First-principles data

r2SCAN predicts that the (111) surface of L12 Fe3Pt (Pm-3m) (4.2 Å film) has a work function Φ of 4.9 eV.

PBE predicts that the (110) indium surface (Im-3m) (slab thickness = 10.8 Å) has a work function Φ of 3.8 eV. As measured, In (I4/mmm) has a work function of 4.09 eV (polycrystal, photoelectric effect).

PBEsol predicts that the (001) yttrium phosphide surface (Fm-3m) (slab thickness = 11.2 Å) has a work function Φ of 4.1 eV.

PBE predicts that the (10-10) silicon carbide surface (P6_3/mmc) (slab thickness = 7.5 Å) has a work function Φ of 6.0 eV. Measurements on SiC (alpha, P63mc) find a work function of 4.6 eV (300 K).

r²SCAN+rVV10 gives a two-dimensional structure of NiPS4 (C2/m) (1-layer slab) a work function Φ of 5.8 eV.

PBEsol gives the (001) PtCo surface (C2/m) (slab thickness = 4.4 Å) a work function Φ of 5.4 eV.

PBE predicts that the (110) VGeSi surface (F222) (slab thickness = 8.2 Å) has a work function Φ of 4.3 eV.

PBE gives the (001) Ti2Sb surface (I4/mmm) (slab thickness = 7.4 Å) a work function Φ of 3.6 eV.

PBE gives the (101) Fe2KAs2 surface (I4/mmm) (slab thickness = 3.6 Å) a work function Φ of 4.2 eV.

PBEsol predicts that a film with its surfaces parallel to the (10-10) planes of cobalt (around 11 angstroms thick, outermost cobalt swapped out for rhodium) has a work function Φ of 5.0 eV.

PBEsol gives the (010) B33 NiZr surface (Cmcm) (slab thickness = 9.9 Å) a work function Φ of 3.6 eV.

r2SCAN gives the (100) MoTaN surface (P4/nmm) (slab thickness = 7.7 Å) a work function Φ of 4.0 eV.

PBE predicts that the (11-20) NiFe surface (R-3m) (slab thickness = 6.3 Å) has a work function Φ of 4.2 eV.

PBEsol gives the (110) surface of rock-salt YN (Fm-3m) (5.1 Å film) a work function Φ of 2.8 eV.

PBEsol gives the (11-20) surface of MgGePAs (R3m) (6.0 Å film) a work function Φ of 5.0 eV.

LDA predicts that the (001) triclinic ruthenium tetraphosphide surface (slab thickness = 4.6 Å) (remark: doubtful) has a work function Φ of 5.1 eV.

PBE predicts that the (010) ordered NiSi0.5Ge0.5 surface (Pmc2_1) (slab thickness = 5.8 Å) has a work function Φ of 4.3 eV.

r²SCAN+rVV10 gives the (111) surface of Cr (Im-3m) (11.4 Å film) a work function Φ of 4.3 eV. In experiments on Cr (Im-3m), the work function is 4.5 eV (in vacuum).

PBEsol predicts that the (111) diruthenium phosphide surface (Fm-3m) (slab thickness = 6.3 Å) has a work function Φ of 4.7 eV.

r2SCAN predicts that the (11-20) TiP-type zirconium monoarsenide surface (slab thickness = 5.7 Å) has a work function Φ of 4.0 eV.

LDA predicts that Bi substituting for Te (site 1 of 2) in a sheet of GeSb2Se2Te2 (1 in 8) (remark: doubtful) has a work function Φ of 5.9 eV.

PBEsol gives the (110) face of blue gold (In2Au) (slab thickness = 6.9 Å) a work function Φ of 4.3 eV.

vdW-DF predicts that the (11-20) Hg2MgLi4Ge surface (R3m) (slab thickness = 9.1 Å) has a work function Φ of 3.2 eV.

PBE+D3(BJ) predicts that a two-dimensional structure of TiHfS2Se2 (P2/m) (N = 2 layers) has a work function Φ of 5.5 eV.

PBE predicts that the (10-10) hcp copper surface (slab thickness = 8.7 Å) has a work function Φ of 4.6 eV. In the lab, Cu (Fm-3m) shows a work function of 4.8 eV (photoelectric).

PBEsol predicts that the (100) CdCoAs surface (P4/nmm) (slab thickness = 4.0 Å) has a work function Φ of 4.5 eV.

PBEsol predicts that a sheet of NbWTeS3 (remark: doubtful) has a work function Φ of 4.9 eV.

PBEsol gives the (11-20) surface of Co2PtNi2 (R3m) (3.9 Å film) a work function Φ of 4.8 eV.

PBEsol gives the (001) Mo2WGe4Si2 surface (C2/m) (slab thickness = 6.2 Å) a work function Φ of 4.5 eV.

PBEsol predicts that the (0001) Pb3Ba surface (R-3m) (slab thickness = 5.7 Å) has a work function Φ of 2.7 eV.

PBE gives the (001) rutile vanadium dioxide surface (slab thickness = 5.7 Å) a work function Φ of 4.8 eV. Experiment gives VO2 (P21/c) a work function of 4.81 eV.

r2SCAN predicts that the (010) surface of Hf3Zr2N5 (Immm) (6.8 Å film) has a work function Φ of 2.1 eV.